Computed values

gas-phase dissociative electron attachment e⁻ + PhNMe2 → C7H8N (SMILES C[N]c1ccccc1) + CH3⁻, parent molecule: N,N-dimethylaniline / B2GP-PLYP-D3(BJ)//ωB97X-D3(BJ) (remark: not checked against measurements; spin-contaminated) / thermochemical threshold energy at 0 K 3.11 eV
5-layer stack of WSe2 in AbA CaC BcB CbC BcB stacking, registry given bottom first, anions in caps / LDA (remark: not checked against measurements) / valence band maximum relative to the vacuum above -5.029 eV / conduction band minimum relative to the vacuum above -4.098 eV
Rh + Te system (two neutral atoms in free space), lowest electronic state obtained, classical binary collision, repulsive part of the potential only, rhodium on tellurium at rest, incident energy in the lab frame / scalar-relativistic r²SCAN (remark: not checked against measurements) / nuclear stopping cross section (at 181 eV) 475 eV Å² / nuclear stopping cross section (at 542 eV) 937 eV Å² / nuclear stopping cross section (at 1806 eV) 1750 eV Å² / nuclear stopping cross section (at 5419 eV) 2870 eV Å²
oxygen vacancy (V_O) close to the interface between amorphous Al2O3 and amorphous InGa3Zn2O8, 1.7 Å into the amorphous InGa3Zn2O8 from interface 2, total charge 0, reaction: the O vacancy + H2 → 2 H on its cations / r²SCAN+rVV10 + transition-state theory with a kT/h prefactor (remark: one path at one site in one model; more than one step, with one saddle converged; not checked against measurements) / log10 of the zero-point-corrected forward rate per second (at 125 °C) 0.6 / log10 of the zero-point-corrected forward rate per second (at 400 °C) 5.9 / log10 of the zero-point-corrected reverse rate per second (at 125 °C) -1.0 / log10 of the zero-point-corrected reverse rate per second (at 400 °C) 4.9
free-standing (110)-cut slab of CaF₂-type CeO2 (Fm-3m) containing 8 cation planes, 2 H2O(ads) per side per cell, cell area 42 Å² / LDA on r²SCAN+rVV10 geometries (remark: the same calculation in r2SCAN+rVV10 missed its lab check) / surface energy (mean of both faces, relative to the crystal and free H2O at 0 K) 0.36 J/m² / energy change from the bare film (per H2O taken up, negative if favorable) -1.272 eV
amorphous SiO2 dried to 1.4 free OH per nm², with strained Si atoms exposed, reaction SiH4 → SiH3* + H*, cell footprint 1.45 nm², gas pressure set to 10 Pa / transition-state theory on ωB97M-V//r²SCAN+rVV10 (remark: r2SCAN+rVV10 missed its lab check on sticking probabilities; one patch of a glass that a learned potential made; the product can fall back, so it assumes a further step that takes 1 s; the slab has a lower form; with estimated vibrations) / log10 of the net rate per site in s⁻¹, ignoring competing reactions (150 °C) -1.1 / log10 of the net rate per site in s⁻¹, ignoring competing reactions (250 °C) -0.6 / log10 of the net rate per site in s⁻¹, ignoring competing reactions (350 °C) -0.7 / log10 of the net rate per site in s⁻¹, ignoring competing reactions (450 °C) -2.1
aqueous [CrO2F3]⁻ ion, triangular bipyramid, multiplicity 1 / ωB97M-V/SMD//B3LYP-D4 with no outer waters / HOMO energy -11.878 eV / LUMO energy (may be a diffuse state) -1.862 eV / continuum solvation energy -221.3 kJ/mol / dipole moment (about the center of mass) 1.71 D
thermal-mode ALD Ir on Ir(211) (precursor: Ir(2,4-pentanedionate)(CO)2, co-reactant: NH3), doses: 10 Pa for 2 s then 100 Pa for 10 s, with 5 s purges, acac: acetylacetonate / a mean-field microkinetic model on RPBE//rev-vdW-DF2 (worse than guessing on published processes) (remark: this model missed its lab check; every site acts as a step edge in the model; the precursor already loosens a ligand as it lands; the model has no sink for the precursor's carbon, so any that stays limits growth; self-limited growth) / net Ir growth per cycle (400 °C) 4.4 atoms/nm²
Mo(110) with adsorbed SiF(CH3)2 / rev-vdW-DF2 / shortest bond from adsorbate C to surface Mo 2.67 Å / shortest bond from adsorbate H to surface Mo 2.17 Å / shortest bond from adsorbate Si to surface Mo 2.57 Å / shortest bond from adsorbate F to surface Mo 2.35 Å / longest C-Si bond length within the adsorbate 1.91 Å / Si-F bond length within the adsorbate 1.72 Å
coherently strained Ni on Cu(111) / RPBE (remark: the same calculation in r2SCAN+rVV10 missed its lab check on wetting) / energy per atom to add monolayer 1 from the unstrained bulk metal (negative if it wets) 0.26 eV / energy per atom to add monolayer 2 from the unstrained bulk metal 0.03 eV / energy per atom to add monolayer 3 from the unstrained bulk metal 0.02 eV / change in surface energy from the first monolayer, against the bulk metal 0.71 J/m² / binding energy per atom of the first monolayer against free atoms (positive if bound) 3.88 eV / energy per atom to bury the first monolayer under the substrate's top layer -0.19 eV
the reaction Ru(acac)3* → Ru(acac)2* + acac* on Ru(0001) precovered with 0.6 acac per nm², 1.59 nm² cell, acac: acetylacetonate / r²SCAN+rVV10//rev-vdW-DF2 (remark: the same calculation in rev-vdW-DF2 missed its lab check on clean surfaces' barriers; the barrier may be too high, as the path starts above the reactants' lowest state; DFT didn't follow the whole path; the clean surface's value is doubtful) / energy of the transition state less that on the clean surface, both relative to the gas 0.89 eV
ethanol adsorbed on clean Cu(100), molecular adsorption, coverage 0.99 nm⁻² / r²SCAN+rVV10 (remark: this method missed its lab check) / adsorption energy (negative if bound) -0.73 eV
clean Ge(100)-p(2×2) surface with asymmetric dimers, O atom (in O2; bonded to O, and to Ge of the surface; one of 2 alike) of reacted O3 (split into O (on Ge) and O2 (on Ge)), surface coverage 0.78 nm⁻² / PBEsol ΔSCF on r²SCAN+rVV10 geometries (remark: other products may be lower; less sure, as electrons probably drifted into a level that the hole pulls down) / core-level O 1s binding energy (from the vacuum level of the adsorbate-free surface, calibrated to one measured line) 536.18 eV
interstitial H near the interface of Al2O3 on GaN(0001), 4.6 Å into the amorphous Al2O3 from interface 2, the N face, (000-1), of GaN against Al2O3, bonded to 1 O at charge +1, bonded to 1 Al at charge -1 / r²SCAN (remark: one site in one model; shallow levels aren't counted; its depth differs with its charge) / stable charge with the Fermi level at the VBM of GaN 1 e / stable charge with the Fermi level at the CBM of GaN -1 e
gaseous CH3CO, name: acetyl radical / CCSD(T)//ωB97X-D3(BJ) / adiabatic ionization energy 6.93 eV / adiabatic electron affinity 0.43 eV
amorphous indium-gallium oxide (1:2 In:Ga), O atom (neighbours Ga at 1.80 Å (which has 4 O), Ga at 1.97 Å (5 O), In at 2.16 Å (6 O), In at 2.30 Å (5 O); 2.64 Å from the defect) at interstitial H (charge -1; as H on metal; nearest metals In at 1.9 Å, In at 1.9 Å, Ga at 2.7 Å, Ga at 2.8 Å and Ga at 3.3 Å) / HSE06 on r²SCAN geometries (remark: such values missed their lab check; a learned potential made the glass; usually not the lowest form at this charge; the sign means little, as η is near 1) / quadrupole coupling C_Q of ¹⁷O 2.89 MHz / field-gradient asymmetry η 0.88